First-principles data

r2SCAN+rVV10 run on pristine monoclinic HfO₂(1̄11), F atom (in F4Ta; bonded to Ta; one of 2 alike) of reacted TaF5 (split into F4Ta (on Hf and O) and F (on Hf)), θ = 0.76 nm⁻² (remark: other products may be lower) finished: length of the F–Ta bond = 1.89 Å, vertical distance above the highest heavy atom of the adsorbate-free surface = 1.6 Å
transition-state theory with Eckart tunneling on ωB97M-V//ωB97X-D3(BJ) run on the gas-phase protolysis WO2Cl2 + (CH3)3CNH2 → WO2((CH3)3CNH)Cl + HCl (remark: this method missed its lab check on rates) finished: log₁₀ reaction probability per collision (100 °C, high-pressure limit) = -10.9, log₁₀ reaction probability per collision (200 °C, high-pressure limit) = -9.9, log₁₀ reaction probability per collision (300 °C, high-pressure limit) = -9.3, log₁₀ reaction probability per collision (400 °C, high-pressure limit) = -8.8
DFT (r2SCAN) run on monoclinic zirconium(IV) oxide, vacant O site complexed with Y replacing Zr, q = +1, 3-fold coordinated O site, host O–Zr bond lengths 2.05–2.16 Å (remark: such values missed their lab check, which had only other elements) finished: initial-state Zr 3d core-level binding energy shift relative to the pristine crystal for an atom 2.8 Å from the defect center = 0.11 eV, initial-state Zr 3d core-level binding energy shift relative to the pristine crystal for an atom 3.2 Å from the defect center = 0.32 eV, initial-state Zr 3d core-level binding energy shift relative to the pristine crystal for an atom 3.7 Å from the defect center = 0.26 eV, initial-state Zr 3d core-level binding energy shift relative to the pristine crystal for an atom 4.4 Å from the defect center = 0.06 eV, initial-state Zr 3d core-level binding energy shift relative to the pristine crystal for an atom 5.3 Å from the defect center = 0.40 eV
RPBE on rescaled PBEsol geometries run on Cu (space group Fm-3m), solute Sb on the (100) surface, unreconstructed, with the step along [011], on the vicinal (9 -1 1) surface with terraces 11.4 Å wide, one Sb per 7.6 Å of step (remark: the same calculation in r2SCAN+rVV10 missed its lab check) finished: energetic preference for the best step site over the best terrace site (positive for accumulation at steps) = 0.20 eV, change in step energy per unit length on moving Sb from the terrace to the step = -26 meV/Å, log₁₀(θ_step/θ_terrace) for the most favorable step and terrace sites in the dilute Boltzmann limit at 25 °C = 3.5, log₁₀(θ_step/θ_terrace) for the most favorable step and terrace sites in the dilute Boltzmann limit at 200 °C = 2.2, log₁₀(θ_step/θ_terrace) for the most favorable step and terrace sites in the dilute Boltzmann limit at 400 °C = 1.5
PBE0-D3(BJ)//ωB97X-D3(BJ) run on product complex of the gas-phase ligand exchange Sn(N(CH3)2)4 + AlCl3 → Sn(N(CH3)2)3Cl + Al(N(CH3)2)Cl2, 2S+1 = 1 (remark: not checked against measurements) finished: enthalpy change from the free reactants at 298 K = -234.0 kJ mol⁻¹
transition-state theory on r2SCAN+rVV10 run on organosilicate glass (SiCOH) with 25% of its bridges as Si-CH₂-Si (Si₃₂C₁₆O₄₈H₃₂ model), reaction Si-C + CH3OH → Si-OCH3 + H-C of one molecule with one Si-C bond, for one 1.86 Å Si–C bond selected for low transition-state energy, attacked Si coordinated by 3 O and 1 C, leaving C by 2 H and 2 Si, at 110°, 110° and 112° to the breaking bond (remark: not checked against measurements; the glass is a bond-switching model; no tunnelling or back reaction) finished: log10 of the pre-exponential factor in s⁻¹ at 900 °C, including the zero-point contribution = 13.0
DFT (r2SCAN) run on C atom in an interstitial site at the Σ11 (113) symmetric tilt grain boundary with tilt axis [11̄0] in fluorite CoSi₂, 1 solute atom per 0.94 nm² (remark: not checked against measurements; it's nearly two separate defects in one place) finished: segregation energy from its most stable form, which pushes one Co off its site into an interstice, in bulk CoSi2 (negative if bound) (most stable site) = -0.83 eV
binary-encounter-Bethe (BEB) theory on G0W0 levels//ωB97X-D3(BJ) run on gaseous IrOCl2, name: dichlorooxoiridium (remark: not checked against measurements) finished: k_ion (Maxwellian electrons, kBT = 2 eV) = 2.9e-16 m³/s, k_ion (Maxwellian electrons, kBT = 3 eV) = 2.5e-15 m³/s, k_ion (Maxwellian electrons, kBT = 5 eV) = 1.7e-14 m³/s, k_ion (Maxwellian electrons, kBT = 10 eV) = 9.3e-14 m³/s